[ωB97M-V/SMD//B3LYP-D4] the third transition state in the aqueous cleavage of the Ge-O bond of Ge(OH)3-OSiH3 (a cluster model of SiGe's oxide) by HF, 1 further explicit water, etchant at 1 mol/L, associative path; at this point: Ge-O breaks: bond order (Wiberg) of the Ge–O linkage to the departing fragment = 0.11, net atomic charge of the germanium centre from intrinsic atomic orbitals = 1.82 e, charge of the departing O atom in the intrinsic atomic orbital basis = -0.89 e
[ωB97M-V/SMD//B3LYP-D4] third transition state for cleavage of the Ge–O bond in the GeO2 cluster model Ge(OH)3-OGe(OH)3 by HF2⁻ in aqueous solution, 1 further explicit water, etchant at 1 mol/L, associative path; at this point: Ge-O breaks: bond order (Wiberg) of the Ge–O linkage to the departing fragment = 0.09, net atomic charge of the germanium centre from intrinsic atomic orbitals = 1.82 e, charge of the departing O atom in the intrinsic atomic orbital basis = -0.86 e
[ωB97M-V/SMD//B3LYP-D4] fourth intermediate in the aqueous cleavage of the Ge-O bond of GeF3-OSi(OH)3 (a cluster model of a silicate of Ge) by HCl, 3 further explicit waters, etchant at 1 mol/L, its parts already together, associative path; at this point: adduct: bond order (Wiberg) of the Ge–O linkage to the departing fragment = 0.24, net atomic charge of the germanium centre from intrinsic atomic orbitals = 1.68 e, charge of the departing O atom in the intrinsic atomic orbital basis = -0.83 e, Ge-Cl Wiberg bond order (new bond) = 0.76
[ωB97M-V/SMD//B3LYP-D4] the first intermediate in the aqueous cleavage of the Ge-O bond of Ge(OGeH3)2(OH)-OGeH3 (a cluster model of GeO2) by H3PO4, 3 further explicit waters, etchant at 1 mol/L, associative path; at this point: adduct: bond order (Wiberg) of the Ge–O linkage to the departing fragment = 0.66, net atomic charge of the germanium centre from intrinsic atomic orbitals = 1.70 e, charge of the departing O atom in the intrinsic atomic orbital basis = -0.88 e
[ωB97M-V/SMD//B3LYP-D4] first transition state in the aqueous cleavage of the Ge-O bond of Ge(GeH3)(OH)2-OGeH3 (a cluster model of germanium's native oxide) by acid hydrolysis with H3O⁺, 3 further explicit waters, etchant at 1 mol/L, associative path; at this point: Ge-O forms and H transfer: bond order (Wiberg) of the Ge–O linkage to the departing fragment = 0.65, net atomic charge of the germanium centre from intrinsic atomic orbitals = 1.31 e, charge of the departing O atom in the intrinsic atomic orbital basis = -0.84 e, Wiberg bond order (WBO) of the forming germanium–oxygen bond = 0.09